{"formula": "Ag1 Mg3 Sb3", "sg": "Cm", "xc": "r²SCAN+rVV10", "density ρ [g/cc]": 5.17, "signed distance to the hull of all other phases (positive above) [meV per atom]": 25, "atomization energy per atom [eV/atom]": 2.76, "electronic density of states at the Fermi level N(E_F) [per eV per atom]": 0.08}
{"formula": "C3 F18 Li1 P1", "sg": "P-1", "xc": "r²SCAN+rVV10", "density ρ [g/cc]": 2.13, "signed distance to the hull of all other phases (positive above) [meV per atom]": 41, "atomization energy per atom [eV/atom]": 4.25}
{"formula": "Cu1 Fe1 Se2", "sg": "I-42d", "xc": "r2SCAN meta-GGA", "density ρ [g/cc]": 5.45, "signed distance to the hull of all other phases (positive above) [meV per atom]": 29, "atomization energy per atom [eV/atom]": 3.76, "lab value": "density = 5.45 g/cm³ (eskebornite, X-ray density)"}
{"formula": "Mo1 Na1 O6 Si2", "sg": "P-1", "xc": "r2SCAN meta-GGA", "density ρ [g/cc]": 4.12, "atomization energy per atom [eV/atom]": 5.89}